Simulation summary

YBi2O4Cl (space group #123), +1.5% (110) biaxial strain
functional: PET-OMat-S+D3(BJ) (machine-learned potential)
E(ε) − E(0): 3.618 meV atom⁻¹
half-trace of the in-plane stress tensor (compression negative): 2.290 GPa

ZrSiS (space group #129), -1% (001) biaxial strain
functional: MACE-MPA-0 (machine-learned potential)
E(ε) − E(0): 3.880 meV atom⁻¹
half-trace of the in-plane stress tensor (compression negative): -3.715 GPa

W3MoS8 (space group #25), -1.2% (010) biaxial strain
functional: CHGNet 0.3.0+D3(BJ) (machine-learned potential)
E(ε) − E(0): 4.033 meV atom⁻¹
half-trace of the in-plane stress tensor (compression negative): -2.793 GPa

MgCdZn2O4 (space group #38), uniaxial [010] strain of +1.5%
functional: MACE-MPA-0+D3(BJ) (machine-learned potential)
E(ε) − E(0): 0.745 meV atom⁻¹
uniaxial stress (tension positive): 1.178 GPa

WMoO6 (space group #225), +2.4% (001) biaxial strain, out-of-plane dimension fixed
functional: PET-OMAD-S (machine-learned potential)
E(ε) − E(0): 28.38 meV atom⁻¹
half-trace of the in-plane stress tensor (compression negative): 12.97 GPa

SnSi2Ge3 (space group #156), uniaxial [0001] strain of +1%
functional: DFT (LDA)
E(ε) − E(0): 1.025 meV atom⁻¹
uniaxial stress (tension positive): 1.430 GPa

Sn2S3Se (space group P3m1), +1.5% biaxial strain in the (0001) plane, other dimensions held
functional: PET-OMAD-S+D3(BJ) (machine-learned potential)
E(ε) − E(0): 4.823 meV atom⁻¹
half-trace of the in-plane stress tensor (compression negative): 2.271 GPa

Cs4ZnCl6 (space group #229), uniaxial [001] strain of +3%
functional: DFT (PBEsol)
E(ε) − E(0): 1.298 meV atom⁻¹
uniaxial stress (tension positive): 0.458 GPa